| Compound | Case | Method | Remark | Result |
|---|---|---|---|---|
| hydroxylated α-cristobalite SiO2(101) (4.9 OH/nm², single silanols) | etch step (*NH)SiF2(CH3) + HF(g) + NH3(g) → *NH2 + NH3(g) + SiF3(CH3)(g) (HF breaking the last Si-N back bond, with NH3 as the proton's relay), 1.63 nm² slab model | transition-state theory on r2SCAN+rVV10 | this method missed its lab check on barriers; a lower path may exist; a proton is already shared or passed in the adsorbed state; the products lie above the transition state | log10 of the rate constant of crossing the barrier in s⁻¹ (from the adsorbed state, 25 °C) 4.5; log10 of the rate constant of crossing the barrier in s⁻¹ (from the adsorbed state, 250 °C) 8.4; log10 of the rate constant of crossing the barrier in s⁻¹ (from the adsorbed state, 600 °C) 10.5 |
| amorphous SiO2 on an amorphous InGaZnO4 substrate | O atom (bonded to 1 Ga at 1.89 Å, 1 W at 1.90 Å and 1 In at 2.22 Å; bonded to the added W; 6.3 Å into the amorphous InGaZnO4 from the other interface) at W on Ga's site with added H (charge +3; spin moment 1 μB; 6.8 Å into the amorphous InGaZnO4 from the interface) in a stack | r2SCAN ΔSCF on HSE06 geometries | atoms' shifts narrowly missed their lab check; one small model of the interface; the mean of any spin-split line; includes a wider rearrangement of the stack; an unsure alignment | core-level O 1s binding-energy shift (relative to the same atom without the defect) 1.26 eV |